DFT results

CuSe (P-3m1) by r2SCAN => mass density 6.01 g cm⁻³, cohesive energy 3.41 eV per atom, density of states at the Fermi energy 0.525 per eV per atom [experimental value: CuSe (P63/mmc): cohesive energy = 603 kJ/mol (heats of formation); CuSe (klockmannite, P63/mmc): density = 6.122 g/cm³ (298 K, X-ray density)]
In2Si2O7 (C2/m) by r2SCAN => r2SCAN electronic dielectric constant 3.22
Al2WO6 (P42/mnm, no. 136) by HSE06 => Young's modulus calculated with HSE06 364 GPa, G_HSE06 146 GPa, HSE06 bulk modulus 241 GPa, specific modulus of elasticity 56.7 GPa cm³/g
β-LiAsSe2 by r2SCAN => modulus of elasticity in shear 15 GPa, modulus of elasticity in tension 38 GPa
CoRu34O2 (P-3m1, no. 164) by r2SCAN => ΔH_f -0.10 eV per atom
Bi2As (C2/m, no. 12) by r²SCAN+rVV10 => computed band gap 0.00 eV
TlPbI3 (Cmcm) by r²SCAN+rVV10 => ΔH_f -0.73 eV per atom
MgSiO2(TeO3) (P-1, no. 2) by r²SCAN+rVV10 => magnetization M 0.00 μ_B/atom